Computed values

crystal, case, functional, remark, valence band maximum below the vacuum level [eV]
GeBi2Te4, "two-dimensional structure, in-plane strain: -0.8%, biaxial", HSE06@PBE, doubtful, 5.3
W2Te3S, sheet, LDA, doubtful, 5.4
V2O5, "sheet, -0.75% biaxial strain in its plane", PBEsol+U, -, 8.8
BiSbTe3, "sheet, +1.5% uniaxial strain in its plane, at right angles to a shortest lattice vector", LDA, -, 4.6
ScInSb2S6, two-dimensional structure, HSEsol, doubtful, 6.1
As2O3, two-dimensional structure, rSCAN, -, 6.4
TiS2, two-dimensional structure, HSE06, -, 6.0
PbSeO3, "sheet, +3% biaxial strain in its plane", WC, -, 6.0
Bi2Sb2Te3Se3, "two-dimensional structure, in-plane strain: -0.8%, biaxial", r2SCAN+D3(BJ), -, 5.4
CdI2, "two-dimensional structure, in-plane strain: +0.8%, biaxial", PBEsol, -, 6.4
SnO, two-dimensional structure, PBE, -, 5.2
SnSiS2Se2, "two-dimensional structure, in-plane strain: +1.2%, biaxial", HSE06@PBE, doubtful, 6.3